Formula	System	Functional	Remark	Result
aqueous Si–Sn oxidation reaction between H2O2 and the SiH2(OH)–SnH3 molecular cluster model of SiGeSn	1 M etchant, +3 explicit H2O, multi-step oxidation	DLPNO-CCSD(T)/CBS//B3LYP-D4 plus ωB97M-V/SMD solvation	this method missed its lab check; the change with temperature is unreliable	common logarithm of the transition-state theory (TST) rate per bond per second in 1 molar etchant at 80 °C -2.0
the aqueous cleavage of the Si-O bond of Si(SiH3)3-OH (a cluster model of silicon) by acid hydrolysis with H3O⁺	3 further explicit waters, etchant at 1 mol/L, associative path	PBE0-D3(BJ)/SMD//B3LYP-D4	this method missed its lab check; the change with temperature is unreliable; rough, as its top isn't a saddle; probably too high, as the hydronium must stay beside the bond	common logarithm of the transition-state theory (TST) rate per bond per second in 1 molar etchant at 80 °C -0.6; common logarithm of the transition-state theory (TST) rate per bond per second in 1 molar etchant at 160 °C 0.1
aqueous cleavage of the Si-B bond of SiH2(OH)-BH3⁻ (a cluster model of boron-doped silicon) by water (helped by NH3)	direct mechanism with no adduct intermediate, 3 additional explicit waters, etchant concentration 1 mol/L	LC-ωPBE-D3(BJ)/SMD//B3LYP-D4	this method missed its lab check; the change with temperature is unreliable	common logarithm of the transition-state theory (TST) rate per bond per second in 1 molar etchant at 80 °C -9.6
aqueous Al–P oxidation reaction between Br2 and the AlCl2(H2O)–PH2 molecular cluster model of AlP	1 M etchant, +3 explicit H2O, multi-step oxidation	LC-ωPBE-D3(BJ)/SMD//B3LYP-D4	this method missed its lab check; the change with temperature is unreliable; rough, as its top isn't a saddle; the metal has fewer neighbors than in many solids, so may react far more easily than its film; the metal may hold too few waters; ωB97M-V's barriers on metals are below measured ones	common logarithm of the transition-state theory (TST) rate per bond per second in 1 molar etchant at 80 °C 10.9
the aqueous cleavage of the Si-Sb bond of SiH2(OH)-SbH2 (a cluster model of antimony-doped silicon) by NH2O⁻	3 further explicit waters, etchant at 1 mol/L, associative path	ωB97M-V/C-PCM//B3LYP-D4	this method missed its lab check; the change with temperature is unreliable	common logarithm of the transition-state theory (TST) rate per bond per second in 1 molar etchant at 80 °C 7.0
Si-Ge bond breaking by F⁻(aq) in SiGe modeled as a Si(OH)2F-GeH3 cluster	1 M etchant, 3 more waters treated explicitly, associative channel	PBE0-D3(BJ)/SMD//B3LYP-D4	this method missed its lab check; the change with temperature is unreliable; ωB97M-V's barriers for Ge and SiGe are far above those from measured etch rates	common logarithm of the transition-state theory (TST) rate per bond per second in 1 molar etchant at 80 °C 5.8
Si–Si bond cleavage by HF in water at the (100)-like SiH2-Si edge site of the H-terminated Si10 cage cluster	1 M etchant, 3 more waters treated explicitly, associative channel	LC-ωPBE-D3(BJ)/SMD//B3LYP-D4	this method missed its lab check; the change with temperature is unreliable; rough, as its top isn't a saddle	common logarithm of the transition-state theory (TST) rate per bond per second in 1 molar etchant at 80 °C -4.6
In-O bond breaking by F⁻(aq) in In2O3 modeled as an In(OH)2(H2O)-OIn(OH)2(H2O) cluster	with 3 extra explicit water molecules and 1 M etchant, route where the new group first attaches to the metal	PBE0-D3(BJ)/SMD//B3LYP-D4	this method missed its lab check; the change with temperature is unreliable; the metal has fewer neighbors than in many solids, so may react far more easily than its film; the metal may hold too few waters; ωB97M-V's barriers on metals are below measured ones; forms with a further bridge, which can be much lower, were left out	common logarithm of the transition-state theory (TST) rate per bond per second in 1 molar etchant at 80 °C 8.0